{"formula": "a-HfO₂ slab with 6.7 surface OH per nm²", "case": "reaction O-H* + Y(MeCp)3 → O-Y(MeCp)2* + MeCpH (Y(MeCp)3 = tris(methylcyclopentadienyl)yttrium), 1.19 nm² slab cell, gas phase at 10 Pa", "xc": "transition-state theory on HSE06-D3(BJ)//r²SCAN+rVV10", "remark": "r2SCAN+rVV10 missed its lab check on sticking probabilities; a lower path may exist; crowded by its periodic images; one patch of a glass that a learned potential made", "log10 of net reaction events per site per second at 150 °C, disregarding competing reactions": 4.1, "log10 of net reaction events per site per second at 250 °C, disregarding competing reactions": 4.1, "log10 of net reaction events per site per second at 350 °C, disregarding competing reactions": 4.1, "log10 of net reaction events per site per second at 450 °C, disregarding competing reactions": 3.9}
{"formula": "a-SiO₂ slab with 4.1 surface OH per nm²", "case": "reaction O-[C3H9Si]* + Mn(iPr-amd)2 → O-Mn(iPr-amd)* + [C3H9Si]iPr-amd (Mn(iPr-amd)2 = bis(N,N'-diisopropylacetamidinato)manganese) at a full inhibitor layer of (dimethylamino)trimethylsilane (bound by SiMe3(NMe2) + H* → SiC3H9* + C2H7N; 2.8 per nm²), 1.45 nm² slab cell, gas phase at 10 Pa", "xc": "transition-state theory on r²SCAN+rVV10", "remark": "not checked against measurements; a higher saddle may lie on the way; an unconfirmed saddle; one patch of a glass that a learned potential made; the slab has a lower form; with estimated vibrations", "log10 of net reaction events per site per second at 150 °C, disregarding competing reactions": -38.9, "log10 of net reaction events per site per second at 250 °C, disregarding competing reactions": -32.8, "log10 of net reaction events per site per second at 350 °C, disregarding competing reactions": -28.6}
{"formula": "a-Al₂O₃ slab with 7.2 surface OH per nm²", "case": "reaction [C2H5S2]* + MoCl5 → Cl* + [C2H5S2]MoCl4 at a full inhibitor layer of 1,2-ethanedithiol (bound by ethanedithiol + OH* → C2H5S2* + H2O; 2.7 per nm²), 1.11 nm² slab cell, gas phase at 10 Pa", "xc": "transition-state theory on HSE06-D3(BJ)//r²SCAN+rVV10", "remark": "not checked against measurements; an unconfirmed saddle; one patch of a glass that a learned potential made; the separated products may be too high; the slab has a lower form; with estimated vibrations", "log10 of net reaction events per site per second at 250 °C, disregarding competing reactions": 4.1, "log10 of net reaction events per site per second at 550 °C, disregarding competing reactions": 4.0}
{"formula": "pristine Ru(0001)", "case": "reaction AlH3(NMe3) → AlH2(NMe3)* + H* (AlH3(NMe3) = trihydrido(trimethylamine)aluminium) at a full inhibitor layer of butanethiol (bound by BuSH → C4H9S* + ½ H2; 5.7 per nm²), 1.57 nm² slab cell, gas phase at 10 Pa", "xc": "transition-state theory on r²SCAN+rVV10", "remark": "not checked against measurements; from a constrained structure, not a true saddle; other bonds change too; the inhibitors move aside, over an unknown barrier; the top may be a constrained point on the way into the layer; with estimated vibrations", "log10 of net reaction events per site per second at 150 °C, disregarding competing reactions": -24.1, "log10 of net reaction events per site per second at 250 °C, disregarding competing reactions": -19.5, "log10 of net reaction events per site per second at 350 °C, disregarding competing reactions": -16.4}
{"formula": "pristine W(110)", "case": "reaction Hf(NMe2)4 → C8H23HfN4* + H* (by C-H scission; Hf(NMe2)4 = tetrakis(dimethylamido)hafnium) at a full inhibitor layer of butanethiol (bound by BuSH → C4H9S* + ½ H2; 6.1 per nm²), less one molecule per cell,, 1.48 nm² slab cell, gas phase at 10 Pa", "xc": "transition-state theory on r²SCAN+rVV10", "remark": "not checked against measurements; a higher saddle may lie on the way; a product has no bond to the surface, and might desorb; an unconfirmed saddle; the reference layer relaxed to a lower form; with estimated vibrations", "log10 of net reaction events per site per second at 150 °C, disregarding competing reactions": -31.8, "log10 of net reaction events per site per second at 250 °C, disregarding competing reactions": -27.0, "log10 of net reaction events per site per second at 350 °C, disregarding competing reactions": -23.8}
{"formula": "Si0.5Ge0.5(100)-(2×1), with one H on each dimer atom", "case": "reaction Ge-H* + MoOCl4 → Ge-MoOCl3* + HCl, 1.22 nm² cell, gas at 10 Pa", "xc": "transition-state theory on r²SCAN+rVV10", "remark": "this method missed its lab check on sticking probabilities; an electron probably moves on adsorption; one random arrangement of the alloy; with estimated vibrations", "log10 of net reaction events per site per second at 150 °C, disregarding competing reactions": -0.7, "log10 of net reaction events per site per second at 250 °C, disregarding competing reactions": -0.5, "log10 of net reaction events per site per second at 350 °C, disregarding competing reactions": -0.4, "log10 of net reaction events per site per second at 450 °C, disregarding competing reactions": -0.2}
{"formula": "TiN(111), with a full layer of NH in the places of the next N", "case": "reaction MoF6 → MoF5* + F*, 0.93 nm² cell, gas at 10 Pa", "xc": "transition-state theory on r²SCAN+rVV10", "remark": "this method missed its lab check on sticking probabilities; a structure isn't fully relaxed; crowded by its periodic images; the adsorbed molecule is an ion; the product can fall back, so it assumes a further step that takes 1 s", "log10 of net reaction events per site per second at 150 °C, disregarding competing reactions": -3.9, "log10 of net reaction events per site per second at 250 °C, disregarding competing reactions": -2.5, "log10 of net reaction events per site per second at 350 °C, disregarding competing reactions": -2.1, "log10 of net reaction events per site per second at 450 °C, disregarding competing reactions": -1.9}
{"formula": "pristine Cu(111)", "case": "reaction [C4H9S]* + SiH(NMe2)3 → NMe2* + [C4H9S]SiH(NMe2)2 (SiH(NMe2)3 = tris(dimethylamino)silane) at a full inhibitor layer of butanethiol (bound by BuSH → C4H9S* + ½ H2; 6.1 per nm²), 1.48 nm² slab cell, gas phase at 10 Pa", "xc": "transition-state theory on r²SCAN+rVV10", "remark": "not checked against measurements; a surface atom is drawn up, over an unknown barrier; an inhibitor lifts off the surface, over an unknown barrier; from a constrained structure, not a true saddle; the final products' energy is unknown; with estimated vibrations", "log10 of net reaction events per site per second at 150 °C, disregarding competing reactions": -63.6, "log10 of net reaction events per site per second at 250 °C, disregarding competing reactions": -51.9, "log10 of net reaction events per site per second at 350 °C, disregarding competing reactions": -43.9}
{"formula": "amorphous Si3N4 with 4.3 NH2 and 4.3 NH per nm², carrying the product of N-H* + MoCp2H2 → N-MoH2(C5H5)* + CpH", "case": "reaction MoH2(C5H5)* + H2 → MoH3(C5H5)* + H* (with that H on an atom that held the fragment), 1.16 nm² cell, gas at 10 Pa", "xc": "transition-state theory on r²SCAN+rVV10", "remark": "not checked against measurements; includes a rearrangement of the surface; its edge-sharing tetrahedra may be unusually reactive; one patch of a glass that a learned potential made; the product can fall back, so it assumes a further step that takes 1 s; the slab has a lower form", "log10 of net reaction events per site per second at 150 °C, disregarding competing reactions": -11.4, "log10 of net reaction events per site per second at 250 °C, disregarding competing reactions": -11.3, "log10 of net reaction events per site per second at 350 °C, disregarding competing reactions": -11.2, "log10 of net reaction events per site per second at 450 °C, disregarding competing reactions": -11.1}
{"formula": "bare Mo(110)", "case": "reaction C4H11OSi* → CH3* + C3H8OSi* at a full inhibitor layer of methoxytrimethylsilane (bound by SiMe3(OMe) → SiC4H11O* + ½ H2; 2.6 per nm²), 1.54 nm² cell", "xc": "transition-state theory on rev-vdW-DF2//r²SCAN+rVV10", "remark": "r2SCAN+rVV10 missed its lab check on layers' densities and losses; a higher saddle may lie on the way; faster ways of decomposing weren't searched; other bonds change too; the product can fall back, so it assumes a further step that takes 1 s; the products may lie far above their lowest places; with estimated vibrations", "log10 of net reaction events per site per second at 150 °C, disregarding competing reactions": -0.2, "log10 of net reaction events per site per second at 250 °C, disregarding competing reactions": -0.2, "log10 of net reaction events per site per second at 350 °C, disregarding competing reactions": -0.3, "log10 of net reaction events per site per second at 450 °C, disregarding competing reactions": -0.3}